Simulation summary

Q: What does ωB97X-D3(BJ) give for the pre-reactive complex for the protonolysis reaction SnCl2 + H2O2 → Sn(OOH)Cl + HCl in the gas phase (spin-zero state)?
A: The scissile Sn–Cl bond distance is 2.41 Å, the Sn-Cl MBO (bond broken on reaction) is 0.85, the scissile H–O bond distance is 0.99 Å, the H-O MBO (bond broken on reaction) is 0.93, the d(Sn–O) for the bond formed by the reaction is 2.41 Å and the bond order (Mayer) of the Sn–O bond formed on going from reactants to products is 0.30.

Q: What does ωB97X-D3(BJ) give for the TS of the protolysis SnClI(g) + HI(g) → SnI2(g) + HCl(g) (singlet reaction channel)?
A: The breaking tin–chlorine bond distance is 2.54 Å, the bond order (Mayer) of the Sn–Cl bond undergoing cleavage is 0.65, the breaking hydrogen–iodine bond distance is 1.77 Å, the bond order (Mayer) of the H–I bond undergoing cleavage is 0.63, the r(Sn–I) for the bond being formed is 2.97 Å and the Mayer bond order of the forming Sn-I bond is 0.56.